Ba$_{2}$MgF$_{6}$ in P$\bar{3}$m1, trigonal by DFT-PBEsol → hole mass (harmonic mean over directions) 1.589 m_e, shear modulus (Hill average) 36.98 GPa, Young's modulus (Hill average) 95.76 GPa, elastic constant C11 126.6 GPa, elastic constant C12 45.63 GPa
ScIn$_{3}$O$_{4}$Cl$_{2}$Br$_{2}$ in Fmm2, orthorhombic by r²SCAN+D3(BJ) (remark: doubtful) → hole mass (harmonic mean over directions) 1.694 m_e
LaZrBiO₆ in #149 by DFT-PBEsol (remark: doubtful) → hole mass (harmonic mean over directions) 3.227 m_e
Pb$_{5}$HgSe$_{3}$Te$_{3}$ in P3m1, trigonal by DFT-PBEsol → hole mass (harmonic mean over directions) 0.347 m_e
Be$_{2}$Mg$_{2}$OTe$_{3}$ in P$\bar{4}$m2, tetragonal by DFT-r2SCAN → hole mass (harmonic mean over directions) 0.480 m_e
KInO$_{2}$ in P6$_{3}$/mmc, hexagonal by DFT (LDA) (remark: doubtful) → hole mass (harmonic mean over directions) 1.685 m_e
Sr3BeN2O in P4/mmm by DFT-r2SCAN → hole mass (harmonic mean over directions) 0.733 m_e
CsBaBr$_{3}$ in Pnma, orthorhombic by DFT-PBEsol → hole mass (harmonic mean over directions) 1.495 m_e, shear modulus (Hill average) 6.22 GPa, Young's modulus (Hill average) 16.35 GPa, Poisson's ratio (Hill average) 0.314, longitudinal speed of sound in a polycrystal 2.326 km/s
Ba$_{8}$Si$_{3}$GeO$_{16}$ in Pm, monoclinic by r²SCAN+rVV10 (remark: doubtful) → hole mass (harmonic mean over directions) 2.910 m_e
SrCaAlNbO$_{6}$ in F$\bar{4}$3m, cubic by AM05 → hole mass (harmonic mean over directions) 1.137 m_e, shear modulus (Hill average) 109.1 GPa, Young's modulus (Hill average) 272.1 GPa, highest zone-centre vibration of the computed cell 858.9 cm⁻¹, Poisson's ratio (Hill average) 0.247, longitudinal speed of sound in a polycrystal 8.094 km/s
InAl$_{4}$As$_{4}$Sb in Imm2, orthorhombic by DFT-r2SCAN → hole mass (harmonic mean over directions) 0.241 m_e, shear modulus (Hill average) 38.40 GPa, Young's modulus (Hill average) 96.95 GPa, Poisson's ratio (Hill average) 0.262, Vickers hardness (empirical estimate) 5.799 GPa
MgGeF6 in Fm-3m by DFT (LDA) (remark: doubtful) → hole mass (harmonic mean over directions) 2.678 m_e
Sr$_{2}$NaO$_{2}$Br in R$\bar{3}$m, rhombohedral by DFT-r2SCAN (remark: doubtful) → hole mass (harmonic mean over directions) 4.616 m_e
ZrSnPtS$_{6}$ in P3m1, trigonal by r²SCAN+D3(BJ) → hole mass (harmonic mean over directions) 1.396 m_e
Ba$_{2}$AuO$_{2}$Br in R$\bar{3}$m, rhombohedral by BEEF-vdW (remark: doubtful) → hole mass (harmonic mean over directions) 4.926 m_e
KTlS in P3m1, trigonal by mBJ → hole mass (harmonic mean over directions) 1.615 m_e
Be$_{2}$Si$_{2}$Bi$_{3}$Sb in C2, monoclinic by DFT-r2SCAN → hole mass (harmonic mean over directions) 0.147 m_e
Na4Be4As3P in I4mm by DFT-PBEsol → hole mass (harmonic mean over directions) 0.292 m_e, shear modulus (Hill average) 33.61 GPa, Young's modulus (Hill average) 81.81 GPa, highest zone-centre vibration of the computed cell 551.2 cm⁻¹, energy of mixing from NaBeP and NaBeAs in the P4/nmm structure 1.525 meV/atom, Poisson's ratio (Hill average) 0.217
Al$_{3}$NPAs in Imm2, orthorhombic by WC (remark: doubtful) → hole mass (harmonic mean over directions) 0.317 m_e
MgPbC$_{4}$N$_{4}$S$_{4}$ in I$\bar{4}$, tetragonal by DFT-PBEsol (remark: doubtful) → hole mass (harmonic mean over directions) 1.956 m_e
NaCa$_{2}$AlS$_{4}$ in I$\bar{4}$2m, tetragonal by vdW-DF3-opt2 → hole mass (harmonic mean over directions) 1.690 m_e
ScGaIn2S6 in Pm by v2-sregTM (remark: doubtful) → hole mass (harmonic mean over directions) 0.856 m_e
Cs$_{3}$Ag$_{3}$P$_{2}$ in R$\bar{3}$m, rhombohedral by DFT-r2SCAN → hole mass (harmonic mean over directions) 1.098 m_e
AgBS$_{2}$ in I$\bar{4}$2d, tetragonal by TASK (remark: doubtful) → hole mass (harmonic mean over directions) 0.842 m_e